| crystal | space group | functional | remark | result |
|---|---|---|---|---|
| Cu$_2$ZnHfTe$_4$ (112) surface | I-4, #82 | r²SCAN | may be polar | surface energy 0.31 J/m2 |
| Cd$_3$SF$_4$ | R-3m, #166 | r2SCAN+rVV10 | - | theoretical density 6.30 g/cm³; decomposition energy ΔE$_d$ (compound minus competing phases) 18 meV per atom; atomisation energy per atom 3.40 eV/atom |
| Zr$_3$Au$_2$N$_2$ | R-3m, #166 | r²SCAN | - | total magnetic moment per atom 0.00 μB per atom |
| SnSi$_2$P$_3$ | P4/m, #83 | r²SCAN | - | theoretical density 2.45 g/cm³; decomposition energy ΔE$_d$ (compound minus competing phases) 58 meV per atom; atomisation energy per atom 3.87 eV/atom |
| Ti5N6 | Cmmm | r²SCAN | - | atomic volume 9.9 Å3/atom |
| Sr11Sb4Te5 | Cc | r2SCANh | - | total magnetic moment per atom 0.00 μB per atom |
| Cd$_2$Nb$_2$O$_7$ (110) surface | Ima2, #46 | r²SCAN | - | surface energy 1.13 J/m2 |
| LuAgV$_2$O$_7$ | C2, #5 | HSE06 | - | total magnetic moment per atom 0.00 μB per atom |